{"formula": "NOClF4", "sg": "I4cm, No. 108", "case": "under 1 GPa pressure", "xc": "HSE06+D3", "cell length a [Å]": 6.028, "c [Å]": 10.54, "density [g cm⁻³]": 2.452, "avg. NN distance rNN [Å]": 1.576, "minimum first-shell coordination distance d_min of O [Å]": 1.086, "first-shell O bond distance (max.) [Å]": 1.086}
{"formula": "Co4PtPd2Ni3", "sg": "P4mm", "xc": "MACE-MPA-0 (machine-learned potential)", "C44 [GPa]": 116.2, "ν_VRH": 0.311, "aggregate compressional wave velocity VP [km/s]": 5.380, "polycrystalline shear wave velocity [km/s]": 2.814, "θD from elastic constants [K]": 403.8}
{"formula": "RuBi2AlO6", "sg": "R-3", "xc": "MACE-MPA-0 (machine-learned potential)", "lowest ω_opt(Γ) (< 0 if imaginary) [cm^-1]": 87.33}
{"formula": "Nb3Pt4", "sg": "I4/mmm", "xc": "PBEsol", "formation enthalpy [eV atom⁻¹]": -0.6}
{"formula": "niobium sulfide NbS2", "sg": "P6_3/mmc, No. 194", "case": "-1% uniaxial strain parallel to [11-20]", "xc": "r²SCAN+D3(BJ)", "cell length a [Å]": 3.350, "c [Å]": 23.60, "density [g cm⁻³]": 4.576, "avg. NN distance rNN [Å]": 2.467, "minimum first-shell coordination distance d_min of S [Å]": 2.464, "first-shell S bond distance (max.) [Å]": 2.476, "experiment": "unstrained NbS2 (phase not stated): density = 4.4 g/cm³"}
{"formula": "Zr2S3Se", "sg": "Fmm2, No. 42", "case": "under 16 GPa pressure", "xc": "HSE06+D3(BJ)", "cell volume per atom [Å3/atom]": 16}
{"formula": "intermetallic IrCo6Ni5", "sg": "Cmmm, No. 65", "case": "+1.5% uniaxial strain parallel to [001]", "xc": "PBEsol", "magnetic moment per atom [μB per atom]": 1.1}
{"formula": "PtPb4Se2Te3", "sg": "I4mm, No. 107", "xc": "PBEsol", "cell volume per atom [Å3/atom]": 28}
{"formula": "Ti4CoAu", "sg": "P4/mmm", "xc": "r2SCAN", "magnetic moment per atom [μB per atom]": 0.1}
{"formula": "Cd2HgZnS4", "sg": "Pm", "case": "+3% biaxial strain in the (001) plane, other dimensions held", "xc": "PBEsol", "CBM effective mass [m_0]": 0.08}
{"formula": "Sc3Si", "sg": "Pm-3m", "xc": "r2SCAN", "cell volume per atom [Å3/atom]": 20}
{"formula": "intermetallic Nb2WMo", "sg": "Fm-3m, No. 225", "xc": "r2SCAN", "remark": "without LO-TO splitting", "ω_max(Γ) [cm^-1]": 248}
{"formula": "tantalum molybdenum carbide TaMo2C2", "sg": "R-3m, No. 166", "xc": "SevenNet-l3i5 (machine-learned potential)", "Voigt–Reuss–Hill shear modulus [GPa]": 100.7, "E_VRH [GPa]": 270.4, "C11 [GPa]": 423.3, "C12 [GPa]": 201.8, "C13 [GPa]": 230.6, "C33 [GPa]": 415.9}
{"formula": "lanthanum ruthenium manganese silicide LaRuMnSi2", "sg": "C2, No. 5", "xc": "PBEsol+DMFT", "maximum dynamically screened moment of a d shell in the paramagnetic state [μ_B]": 2.953, "highest instantaneous on-site magnetic moment of the d electrons [μ_B]": 3.255}
{"formula": "Na5H4F", "sg": "R-3m, No. 166", "xc": "LDA", "CBM effective mass [m_0]": 0.49}
{"formula": "Ni6SiGe", "sg": "P4/mmm", "case": "-2% uniaxial strain along [100]", "xc": "PBEsol", "cell volume per atom [Å3/atom]": 11}